{"compound": "elemental silicon-I", "system": "interstitial Sc, charge +1, spin 1, about C3v symmetry, nucleus: Sc with 10 Si at 2.50 to 2.82 Å, part of the defect and with the most spin", "method": "PBEsol on HSE06 geometries", "remark": "the ground state is unsure", "atomic spin population (Voronoi partitioning) [electrons]": 0.367}
{"compound": "3C-SiC", "space_group": "F-43m", "system": "vacancy of C next to a vacancy of Si, 3C polytype, charge +1, spin 3/2, about C3v symmetry, nucleus: Si with 4 C at 1.88 to 1.89 Å, 4.61 Å from the atom with the most spin, mean of 6 alike", "method": "PBEsol on HSE06 geometries", "remark": "a state with opposed spins is lower; not HSE06's ground state", "atomic spin population (Voronoi partitioning) [electrons]": 0.008}
{"compound": "m-hafnium(IV) oxide", "system": "Al substituting for Hf, charge 0, spin 1/2, about C1 symmetry, nucleus: Hf with 7 O at 2.04 to 2.29 Å, 2.29 Å from the atom with the most spin", "method": "DD-PBE0 on HSE06 geometries", "remark": "a lower, rearranged state exists", "atomic spin population (Voronoi partitioning) [electrons]": -0.011}
{"compound": "α-quartz SiO2", "space_group": "P3221", "system": "interstitial N, charge 0, spin 1/2, about C1 symmetry, nucleus: Si with 4 O at 1.61 to 1.62 Å, 2.74 Å from the atom with the most spin", "method": "DD-PBE0 on HSE06 geometries", "atomic spin population (Voronoi partitioning) [electrons]": 0.001}